Within r²SCAN, Hf8Zn (I4/mmm, tetragonal) (P = 3 GPa) is found to have a theoretical band gap Eg of 0.00 eV.

Within r²SCAN, Ru7Ni3 (P-6m2, hexagonal) is found to have a theoretical band gap Eg of 0.00 eV.

SrSn2NiF8 (P2/m) was studied in HSE06, where its maximum local spin moment equals 1.790 μ_B.

CrTi2HfN4 (Cmmm) (+0.5% uniaxial strain along [010]) was studied in PBEsol, where its largest Ti–ligand distance in the first coordination shell equals 2.131 angstrom and its average strain perpendicular to the loading direction equals -0.082 %.

Fe3CoSi4 (R3) (+3.6% biaxial strain in the (0001) plane) was studied in PBEsol, where its perpendicular strain ε⊥ along the (0001) normal equals -2.019 %.

Sr3Au2Fe2O5Se2 (I4/mmm, tetragonal) was studied in r²SCAN, where its net spin moment equals 0.69 μ_B/atom.

Within PBEsol, InGaAl3Sb5 (Cm, monoclinic) (under biaxial strain of +1.6% in the (001) plane, other dimensions fixed) is found to have a theoretical band gap Eg of 0.46 eV.

CuAu-type RhMn (at the lattice parameters of PtMn) was studied in PBEsol, where its net spin moment equals 0.00 μ_B/atom.

Within HSE06, Cu2Mn2TeO6 (C2/m, monoclinic) (remark: not the ground state; doubtful) is found to have a theoretical band gap Eg of 0.94 eV.

In experiments on Si0.4Ge0.6 (alloy, amorphous), the optical gap is 1.41 eV (film, hydrogenated alloy). Within HSE06, Si2Ge3 (R3m, rhombohedral) (P = 3 GPa) is found to have a theoretical band gap Eg of 1.04 eV.

TiW2Al5 (P4/mmm, tetragonal) (+0.5% [110] uniaxial strain) was studied in EAM (force field), where its V/N equals 17.1 Å3/atom.

Cs2RbAsF6 (Fm-3m, cubic) ((110)-plane biaxial strain: -2.4%) was studied in PBEsol, where its V/N equals 20.3 Å3/atom.